Calculated properties

Formula, Space group, Theory, Result
α-terbium metaborate, -, r²SCAN, hole effective mass at 5° from the a* axis 1.2 mₑ; hole effective mass at 5° from the c axis 3.1 mₑ; hole mass along the b-axis 5.0 mₑ
trigonal CsCrW₂O₈, P-3m1, r²SCAN+U, W–O nearest-neighbor distance 1.74 Å; Cr–O nearest-neighbor distance 1.96 Å; Cs–O nearest-neighbor distance 3.28 Å
tetragonal BaNi₂As₂, I4/mmm, r²SCAN, stiffness coefficient c11 141 GPa; stiffness coefficient c12 18.6 GPa; stiffness coefficient c13 57.4 GPa; stiffness coefficient c33 85.2 GPa; stiffness coefficient c44 30.4 GPa; stiffness coefficient c66 19.3 GPa
trigonal RbPbLaCl₆, P-31c, r²SCAN+rVV10, La 4f orbital occupancy per atom 0.2; band center ε_4f − E_VBM of occupied La states -1.08 eV; Cl 3p orbital occupancy per atom 5.5; band center ε_3p − E_VBM of occupied Cl states -1.40 eV
Ba3Ag4In4, Immm, r²SCAN, σ_abs/V for a small spherical nanoparticle in water at λ = 400–700 nm 39 μm²/μm³; σ_abs/V for a small spherical nanoparticle in water at λ = 700–1350 nm 5.3 μm²/μm³
ScZrAg6, Pmm2, r²SCAN, σ_abs/V for a small spherical nanoparticle in water at λ = 400–700 nm 23 μm²/μm³; σ_abs/V for a small spherical nanoparticle in water at λ = 700–1350 nm 5.9 μm²/μm³
monoclinic SrMgCu, C2/m, r²SCAN, stiffness coefficient c44 22.1 GPa; stiffness coefficient c55 5.4 GPa; stiffness coefficient c66 21.1 GPa; stiffness coefficient c15 5.9 GPa; stiffness coefficient c25 1.6 GPa; stiffness coefficient c35 -5.4 GPa
orthorhombic La₂MnIr₂, Immm, r²SCAN, Ir 5d orbital occupancy per atom 8.1; occupied Ir 5d band centre relative to E_F -2.57 eV